Calculated properties

1. clean α-Al2O3(0001), surface Al atom (bonded to 6 O; 0.7 Å below the adsorbate-free surface's top heavy atom) beside reacted Cl2 (split into Cl (on O) and Cl (on Al)), adsorption density 0.73 nm⁻²: HSE06 ΔSCF on r²SCAN+rVV10 geometries (remark: its lab check passed, but had no case like this; other products may be lower) XPS chemical shift of Al 2p3/2 from the substrate component 0.08 eV